Simulation summary

1. monoclinic HfO₂ (space group P2₁/c), cadmium atom occupying a hafnium lattice site, net spin 0 μB at charge 0 and 1 μB at charge -1: HISS (remark: a lower electronic state was found; one charge is never the lowest (negative U); from an extrapolated curve; such values missed their lab check) lattice relaxation energy in charge state -1, starting from the relaxed structure of charge state 0 4.76 eV